Calculated properties

Within r2SCAN, a 2D slab of ordered Ga2Se1.5Te1.5 (remark: doubtful) is found to have a CBM depth below vacuum of 4.37 eV.
A sheet of Sn2GeS6 was studied in HSE06, where its CBM depth below vacuum equals 5.21 eV.
A 2D slab of ZrSSe was studied in r2SCAN (remark: doubtful), where its CBM depth below vacuum equals 5.11 eV.
A sheet of InS (+1.6% uniaxial strain in its plane, at right angles to a shortest lattice vector) was studied in r2SCAN, where its CBM depth below vacuum equals 4.48 eV.
A sheet of Al6Te3Se2S was studied in PBE+D3(BJ) (remark: doubtful), where its CBM depth below vacuum equals 3.39 eV.
Within WC, a 2D slab of ordered W0.5Mo0.5O3 (remark: doubtful) is found to have a CBM depth below vacuum of 7.55 eV.
A 2D slab of Zn2NCl was studied in PBE (remark: doubtful), where its CBM depth below vacuum equals 3.56 eV.
A 2D slab of CuTe2Br was studied in HSE06, where its CBM depth below vacuum equals 3.99 eV.
A sheet of HfSSe was studied in r²SCAN+rVV10, where its CBM depth below vacuum equals 5.01 eV.
A 2D slab of MoSeTe was studied in PBE (remark: doubtful), where its CBM depth below vacuum equals 4.22 eV.
Within TPSS, a 2D slab of SnPtS4 (+0.5% in-plane biaxial strain) is found to have a CBM depth below vacuum of 4.85 eV.
A 2D slab of Sb2S3 was studied in PBEsol+D3, where its CBM depth below vacuum equals 5.21 eV.
Within PBEsol, a 2D slab of GeSb2SeTe3 (uniaxial strain ε_xx = +1%, x ∥ shortest lattice vector) (remark: doubtful) is found to have a CBM depth below vacuum of 4.86 eV.
A sheet of BiScSe2Te was studied in PBE, where its CBM depth below vacuum equals 5.05 eV.
Within rSCAN, a 2D slab of Sb2Se3 is found to have a CBM depth below vacuum of 4.47 eV.
Within PBE, a 2D slab of Bi2SeTe2 (-1% in-plane uniaxial strain perpendicular to the shortest lattice vector) (remark: doubtful) is found to have a CBM depth below vacuum of 4.86 eV.
A 2D slab of GeWTe3 (lattice fixed to that of GeCrTe3) was studied in PBEsol, where its CBM depth below vacuum equals 4.39 eV.
Within PBEsol, a 2D slab of SnPt3Se8 is found to have a CBM depth below vacuum of 4.57 eV.
Within PBEsol, a 2D slab of ordered W0.5Mo0.5Se2 (+0.75% in-plane uniaxial strain perpendicular to the shortest lattice vector) is found to have a CBM depth below vacuum of 3.72 eV.
A 2D slab of GeSb2Se2Te2 (-1.5% in-plane biaxial strain) was studied in PBE (remark: doubtful), where its CBM depth below vacuum equals 5.04 eV.
A 2D slab of As2Se3 (-1.2% in-plane uniaxial strain perpendicular to the shortest lattice vector) was studied in PBEsol, where its CBM depth below vacuum equals 4.60 eV.
Within PBE, a 2D slab of Hf2ZrS6 is found to have a CBM depth below vacuum of 5.18 eV.
Within WC, a 2D slab of ordered PbS0.5Se0.5 (-0.75% in-plane biaxial strain) (remark: doubtful) is found to have a CBM depth below vacuum of 3.13 eV.
A 2D slab of ZrS2 (lattice fixed to that of SnS2) was studied in HSE06@PBE, where its CBM depth below vacuum equals 4.79 eV.